First-principles data

Compound & Space group & Functional & E_form [eV atom⁻¹] & lab value \\
\hline
hexagonal Mg2Ir3Zn & P63/mmc, hexagonal & r2SCAN & -0.3 & - \\
rhombohedral MgZr(SO4)3 & R3c, rhombohedral & r2SCAN & -2.1 & - \\
orthorhombic RuSi2 & Cmce, orthorhombic & r2SCAN & -0.6 & RuSi2 (phase not stated): formation enthalpy = -16 kcal/mol (298 K) \\
orthorhombic Ni4Pd5 & Immm, orthorhombic & r2SCAN & 0.0 & - \\
orthorhombic Ba8Au2In3 & Cmmm, orthorhombic & r2SCAN & -0.5 & - \\
tetragonal Pd2AgAl3 & P4/mmm, tetragonal & r2SCAN & -0.6 & - \\
ScPd3Pt & C2/m & r2SCAN & -0.7 & - \\
LiAmS2 & R-3m & r2SCAN & -1.8 & - \\
cubic Sr3Rh4As4 & I-43m, cubic & r2SCAN & -0.9 & - \\
orthorhombic C2H2CdIN3S & Pbcn, orthorhombic & r2SCAN+rVV10 & -0.2 & - \\
orthorhombic Mg3NiRh2 & Cmmm, orthorhombic & r2SCAN & -0.4 & - \\
tetragonal MgMn2F6 & P42/mnm, tetragonal & r2SCAN+U & -3.2 & - \\
ScAuZn4 & P6/mmm & r2SCAN & -0.3 & - \\
trigonal Cs3KTe2O8 & P-3m1, trigonal & r2SCAN & -1.5 & - \\
hexagonal Nd3Ni13B2 & P6/mmm, hexagonal & r2SCAN & -0.3 & - \\
tetragonal NbCoNi2 & P4/mmm, tetragonal & r2SCAN & -0.2 & - \\
tetragonal ScV3Ru4 & P4/mmm, tetragonal & r2SCAN & -0.4 & - \\
orthorhombic Au3Zn4 & Immm, orthorhombic & r2SCAN & -0.2 & - \\
tokyoite (Ba2MnV2O8(OH)) & - & r2SCAN+U & -2.6 & - \\
tetragonal La4Ag3O4S4 & I-42m, tetragonal & r2SCAN & -2.3 & - \\
monoclinic Ba3Eu2MoO9 & C2/m, monoclinic & r2SCAN & -2.9 & - \\
tetragonal Li7CoN4 & P42/nmc, tetragonal & r2SCAN & -0.4 & - \\
rhombohedral Y3MgIn4Te8 & R-3m, rhombohedral & r2SCAN+rVV10 & -1.0 & - \\
cubic Y6Al2CO & Fm-3m, cubic & r2SCAN & -1.1 & - \\
rhombohedral K3Na3SnI8 & R-3m, rhombohedral & r2SCAN+rVV10 & -1.4 & - \\
tetragonal FeAgZn & P4/nmm, tetragonal & r2SCAN & 0.0 & - \\
Y5Pd2Zn & I4/mcm & r2SCAN & -0.5 & - \\
monoclinic Cu3O2F2 & P21/c, monoclinic & r2SCAN+U & -1.2 & - \\
trigonal Li3CmAs2 & P-3m1, trigonal & r2SCAN & -1.1 & - \\
trigonal LaPdSbO6 & P-31c, trigonal & r2SCAN & -1.9 & - \\
monoclinic K3Ho2ErSe6 & C2/m, monoclinic & r2SCAN+rVV10 & -2.1 & - \\
monoclinic SbClF3 & Pm, monoclinic & r2SCAN+rVV10 & -2.1 & - \\